{"formula": "Σ5 (210)[001] symmetric tilt coincidence-site-lattice boundary in CsCl-type NiAl with Al occupying the Ni site", "case": "antisite on the Ni sublattice, 2.7 Å from the boundary plane, areal density 1/0.73 nm⁻²", "xc": "r2SCAN meta-GGA", "remark": "not checked against measurements", "segregation energy from a substitutional site in bulk NiAl (negative if bound) [eV]": -0.46}